Formula & Symmetry & System & Theory & Remark & Result \\
\hline
the aqueous cleavage of the Hf-O bond of HfF3-OSi(OH)3 (a cluster model of a silicate of Hf) by HF & - & 3 further explicit waters, etchant at 1 mol/L, a path on which the metal first binds the new group & ωB97M-V/C-PCM//B3LYP-D4 & this method missed its lab check; the metal has fewer neighbors than in many solids, so may react far more easily than its film; the metal may hold too few waters; ωB97M-V's barriers on metals are below measured ones; forms with a further bridge, which can be much lower, were left out & Gibbs energy barrier at 25 °C (largest rise from the reactants or any minimum reached first) 23.6 kJ/mol; log10 of the Eyring rate per bond in s⁻¹ (25 °C, 1 mol/L of etchant) 8.7 \\
clean GaN(10-10), with one Mg atom in the nearest like top site that isn't bonded to the site & - & reaction Ga(CH3)3(g) → Ga(CH3)2* + CH3* (dissociative adsorption; Ga(CH3)2 goes to the N atom and CH3 to the Ga atom) at two bonded surface atoms (bare Ga and bare N), 1.32 nm² cell & r2SCAN+rVV10 & this method missed its lab check on barriers; a lower path may exist & activation barrier (from the adsorbed state) 0.06 eV; transition-state energy (relative to the separated reactants) -1.81 eV; reverse barrier 0.60 eV \\
adsorbate-free Mo(110) & - & band of the symmetric C-H stretch of CH3 bonded to three Mo (one mode per cell) at the reacting site after the step AlMe2(OiPr) → AlMe(OiPr)* + Me*, 1.1 nm² per periodic cell & rev-vdW-DF2 & such values missed their lab check in r2SCAN+rVV10; the product may have lower forms & harmonic wavenumber 2644 cm-1 \\
TiN & Fm$\bar{3}$m, no. 225 & V_N–P complex & PBEsol on rescaled r2SCAN geometries & not checked against measurements; the small cell strains the interstitial, raising its energy & log10 of the vacancies per host atom needed to trap half of the P (100 °C) -90.1; log10 of the vacancies per host atom needed to trap half of the P (400 °C) -49.6; log10 of the vacancies per host atom needed to trap half of the P (800 °C) -30.8 \\
m-ZrO$_{2}$ & - & beryllium on the zirconium site, charge -1, spin 1/2, about C1 symmetry, nucleus: Be with 3 O at 1.53 to 1.57 Å and 1 Zr at 2.61 Å, part of the defect, 3.27 Å from the atom with the most spin & r2SCAN on HSE06 geometries & this charge is never the stable one & isotropic ⁹Be hyperfine coupling a 0.10 MHz; axial ⁹Be hyperfine coupling b (A∥ = a + 2b) -0.23 MHz; quadrupole coupling eQVzz/h of ⁹Be 1.95 MHz; net spin on the atom (in its Voronoi cell) 0.000 electrons \\
adsorbate-free Ru(0001) & - & band of the symmetric C-H stretch of CH3 bonded to three Ru (one mode per cell) at the reacting site after the step AlMe2(OiPr) → AlMe(OiPr)* + Me*, 1.0 nm² per periodic cell & r2SCAN+rVV10 & such values missed their lab check in r2SCAN+rVV10; the product may have lower forms & harmonic wavenumber 2761 cm-1; anharmonic wavenumber (Morse estimate) 2618 cm-1; harmonic wavenumber with D in place of H 1986 cm-1 \\
hydroxylated (0001) face of La$_{2}$O$_{3}$ in the hexagonal phase with an areal density of 10.0 OH per nm² & - & band of the O-H stretch of OH bonded to three La (2 modes per cell) at the reacting site before the step O-H* + SiMe3(NMe2) → O-SiMe3* + HNMe2, 1.2 nm² per periodic cell & rev-vdW-DF2 & one of several forms of this termination & mean length of the stretching bonds 0.972 Å \\
amorphous In-Ga-Zn oxide (In:Ga:Zn = 10:1:1) & - & 6 Ga atoms, defect-free, quenched sample 6 & DFT-r2SCAN & not checked against measurements; a learned potential made the glass & mean initial-state Ga 1s binding-energy shift (of the 4 bonded to 4 O, relative to the mean of all) -0.05 eV \\
GaN(10$\bar{1}$0) with all Ga on-top sites singly occupied by NH$_{2}$ and all N on-top sites by H & - & band of the antisymmetric N-H stretch of weakly hydrogen-bonded NH2 bonded to Ga (4 modes per cell) at the reacting site before the step N-H* + HfCl4 → N-HfCl3* + HCl, 1.0 nm² per periodic cell & DFT-PBEsol & - & mean length of the stretching bonds 1.027 Å \\
hydroxylated α-cristobalite SiO$_{2}$(101) (single silanols, 4.9 OH/nm²) & - & reaction O-Zr(NMe2)3* + N2H4 → O-Zr(NMe2)2(NHNH2)* + HNMe2 (co-reactant's ligand exchange; following O-H* + Zr(NMe2)4 → O-Zr(NMe2)3* + HNMe2; the grafted Zr is bonded to one O and one OH of the surface), A$_{cell}$ = 1.63 nm² & HSE06-D3(BJ)//r2SCAN+rVV10 & r2SCAN+rVV10 missed its lab check on barriers; a barrierless path may exist; the starting surface has a lower form & activation barrier (from the adsorbed state) 0.73 eV; transition-state energy (relative to the separated reactants) -0.10 eV \\
hydroxylated anatase TiO$_{2}$(001) at a terminal OH coverage of 4.7 nm⁻² & - & C atom (bonded to 3 H and C; one of 3 alike) of intact adsorbed NEt3, coverage 0.78 × 10¹⁴ cm⁻² & HSE06 ΔSCF on r2SCAN+rVV10 geometries & the real surface's full reconstruction is left out; at best metastable, as a reacted form is lower & core-level C 1s binding energy (from the vacuum level of the adsorbate-free surface, calibrated to one measured line) 290.09 eV \\
amorphous mixed oxide of indium, gallium and zinc in the atomic proportions 1:1:2 & - & O atom (bonded to 2 In and 1 Zn; to 2 In and 2 Zn without the defect; 3.93 Å from the defect) at interstitial H (charge -1; as a hydroxyl; nearest metals Zn at 2.4 Å, Zn at 2.4 Å, Zn at 2.5 Å, Zn at 2.8 Å and In at 2.9 Å) & DFT-r2SCAN & such values missed their lab check; a learned potential made the glass; it may ionize in a larger cell; metals trap two of the electrons, and in HSE06 such forms are almost never as stable as charge +1; includes a lasting rearrangement of the glass & quadrupole coupling C_Q of ¹⁷O 3.29 MHz; field-gradient asymmetry η 0.78 \\